DFT results

compound	space group	method	CBM effective mass [m0]
Hf2MgRb2Se6	C2/m, no. 12	r²SCAN+rVV10	0.77
HgRh2S4	Fd-3m, no. 227	r²SCAN	0.36
Bi2K3Te6Ti	C2/m, no. 12	r²SCAN+rVV10	1.10
Ag2AlScSe4	Pmn21, no. 31	r²SCAN+rVV10	1.70
K4NpPu3O8	R-3m	r²SCAN	15.00
AlCoCrRu	F-43m, no. 216	r²SCAN	2.20
Cl7FeSe	P1, no. 1	r²SCAN+U+rVV10	12.00
AuFrH3	I4/mmm, no. 139	r²SCAN	0.43
C9H13NO4	Cc, no. 9	r²SCAN+rVV10	5.30
BaCa2Ge3O9	P-1, no. 2	r²SCAN	0.45
HfI6Li2	R-3, no. 148	r²SCAN+rVV10	2.10
CaZn(AsO4)(OH)	P212121	r²SCAN	0.43